According to PET-OMAD-S (machine-learned potential), Ca6HfSe8 in Fm-3m has a Poisson's ratio (Hill average) of 0.240, a longitudinal speed of sound in a polycrystal of 4.152 km/s, a transverse speed of sound in a polycrystal of 2.428 km/s and an elastic Debye temperature of 269.5 K.
According to DFT-PBEsol, NaSr2O6At in Fm-3m has a Poisson's ratio (Hill average) of 0.269, a longitudinal speed of sound in a polycrystal of 4.999 km/s, a transverse speed of sound in a polycrystal of 2.812 km/s and an elastic Debye temperature of 384.6 K.
At the vdW-DF-cx level, rock-salt TiN in Fm-3m shows a Poisson's ratio (Hill average) of 0.224, a longitudinal speed of sound in a polycrystal of 10.17 km/s, a transverse speed of sound in a polycrystal of 6.064 km/s and an elastic Debye temperature of 945.5 K. Experimentally, it has a Poisson's ratio of 0.22 (ceramic), a longitudinal speed of sound of 9.4 km/s (Brillouin scattering), a transverse speed of sound of 5.72 km/s (Brillouin scattering) and a Debye temperature of 636 K (B1, calorimetric, computed per mole of metal atoms, not per mole of all atoms, low-temperature specific heat).
According to DFT-PBEsol, Mn3FeB2C2 in Pm has a Poisson's ratio (Hill average) of 0.307, a longitudinal speed of sound in a polycrystal of 8.517 km/s, a transverse speed of sound in a polycrystal of 4.492 km/s and an elastic Debye temperature of 758.5 K.
At the DFT-PBEsol level, Ni5PtAl2 in I4/mmm shows a Poisson's ratio (Hill average) of 0.299, a longitudinal speed of sound in a polycrystal of 5.924 km/s, a transverse speed of sound in a polycrystal of 3.169 km/s and an elastic Debye temperature of 465.4 K.
According to DFT-PBEsol, CoCu2Al in C2/m has a Poisson's ratio (Hill average) of 0.372, a longitudinal speed of sound in a polycrystal of 5.447 km/s, a transverse speed of sound in a polycrystal of 2.461 km/s and an elastic Debye temperature of 365.3 K.
At the HSEsol level, Sc4As3Se in Pm-3m shows a Poisson's ratio (Hill average) of 0.224, a longitudinal speed of sound in a polycrystal of 6.091 km/s, a transverse speed of sound in a polycrystal of 3.634 km/s and an elastic Debye temperature of 443.0 K.
According to MACE-MPA-0 (machine-learned potential), Ag3SbO4 in P-43n has a Poisson's ratio (Hill average) of 0.444, a longitudinal speed of sound in a polycrystal of 3.557 km/s, a transverse speed of sound in a polycrystal of 1.129 km/s and an elastic Debye temperature of 151.9 K.
According to DFT-PBEsol, rock-salt strontium sulfide in Fm-3m has a Poisson's ratio (Hill average) of 0.233, a longitudinal speed of sound in a polycrystal of 5.160 km/s, a transverse speed of sound in a polycrystal of 3.044 km/s and an elastic Debye temperature of 336.4 K.
At the DFT-PBEsol level, SrSiS3 in Pm-3m shows a Poisson's ratio (Hill average) of 0.263, a longitudinal speed of sound in a polycrystal of 6.164 km/s, a transverse speed of sound in a polycrystal of 3.498 km/s and an elastic Debye temperature of 428.6 K.
According to DFT-PBEsol, W3Fe4Ga in Pmmm (remark: doubtful) has a Poisson's ratio (Hill average) of 0.349, a longitudinal speed of sound in a polycrystal of 5.156 km/s, a transverse speed of sound in a polycrystal of 2.485 km/s and an elastic Debye temperature of 356.1 K.
At the DFT-PBEsol level, Sc6Al2N in Fm-3m shows a Poisson's ratio (Hill average) of 0.215, a longitudinal speed of sound in a polycrystal of 6.969 km/s, a transverse speed of sound in a polycrystal of 4.199 km/s and an elastic Debye temperature of 519.6 K.